{"compound": "W(NtBu)2(NMe2)2 adsorbed on hydroxylated β-Ga2O3(010), with 5.8 terminal OH and 5.8 bridging OH per nm²", "system": "coverage 0.49 per nm², intact", "method": "RPBE-D3//r²SCAN+rVV10", "remark": "not checked against measurements; at best metastable, as a reacted form is lower in r2SCAN+rVV10", "adsorption energy (negative if bound) [eV]": -1.26}
{"compound": "bare Mo(110)", "system": "band of the antisymmetric deformation of CH3 bonded to Mo and Si (mixed with the umbrella of CH3 bonded to Mo and Si; the lower in wavenumber of 2 such; one mode per cell) at the reacting site after the step SiMe3(NMe2) → SiMe3* + NMe2*, 1.1 nm² cell", "method": "r²SCAN+rVV10", "remark": "such values missed their lab check in r2SCAN+rVV10; the product may have lower forms", "harmonic wavenumber [cm-1]": 1313, "harmonic wavenumber with D in place of H [cm-1]": 950}
{"compound": "a free-standing (001) film of 6 cation layers cut from polar orthorhombic (Pca21) ZrO2", "system": "polar axis c, 1×2 cell, with 2 × (OH⁻ added on the positive face and H⁺ added on the negative face), doped with 1 Zn for Zr and 1 O vacancy per 53 Å² cell, dopants in the outermost cation layer at the polarization's negative face", "method": "r²SCAN on r²SCAN+rVV10 geometries", "remark": "not checked against measurements; sensitive to the arrangement of H", "change on doping in the vacuum-level step (polarization's positive face minus polarization's negative face) [eV]": -0.91}
{"compound": "clean (110) surface of GaSb", "system": "neutral Al atom on Ga's site, surface cell area 1.58 nm²", "method": "r²SCAN+rVV10", "remark": "this method missed its lab check", "segregation energy from the sixth atomic layer to the top atomic layer (negative if favourable) [eV]": 0.15, "segregation energy from the sixth atomic layer to the second atomic layer (negative if favourable) [eV]": -0.03, "segregation energy from the sixth atomic layer to the third atomic layer (negative if favourable) [eV]": 0.01, "segregation energy from the sixth atomic layer to the fourth atomic layer (negative if favourable) [eV]": 0.00}
{"compound": "adsorbate-free monoclinic HfO2(-111)", "system": "band of the symmetric C-H stretch of CH3 bonded to Si (the higher in wavenumber of 2 such; 2 modes per cell) at the reacting site after the step SiMe3Cl → SiMe3* + Cl*, 1.3 nm² supercell", "method": "r²SCAN+rVV10", "remark": "the product may have lower forms", "mean length of the stretching bonds [Å]": 1.095, "Cartesian force constant between the bond's two atoms (along the bond) [eV/Å²]": 29.9}
{"compound": "second transition state in the aqueous cleavage of the Sn-N bond of SnF3-NHSn(OH)3 (a cluster model of the oxidised surface of a nitride of Sn) by HF with H3O⁺", "system": "3 further explicit waters, etchant at 1 mol/L, its parts already together, a path on which the metal first binds the new group; at this point: Sn-N breaks and H transfer", "method": "ωB97M-V/SMD//B3LYP-D4", "Sn-N Wiberg bond order (bond to the leaving group)": 0.09, "intrinsic atomic orbital charge on the central Sn [e]": 2.12, "intrinsic atomic orbital charge on the leaving N [e]": -0.97}
{"compound": "amorphous In-Ga-Zn oxide (In:Ga:Zn = 2:3:1)", "system": "O atom (bonded to 1 In and 2 Ga; 3.40 Å from the defect) at interstitial H (charge -1; as H on metal; nearest metals Ga at 1.7 Å, Zn at 1.8 Å, Ga at 2.7 Å, Ga at 3.1 Å and In at 3.2 Å)", "method": "r²SCAN", "remark": "such values missed their lab check; a learned potential made the glass; usually not the lowest form at this charge", "quadrupole coupling C_Q of ¹⁷O [MHz]": 5.88, "field-gradient asymmetry η": 0.45}
{"compound": "orthorhombic TiSi", "space_group": "Pnma", "system": "Ta_Ti defect", "method": "RPBE on r²SCAN geometries", "remark": "not checked against measurements", "solution energy (against bulk Ta and bulk Ti) [eV]": 0.49}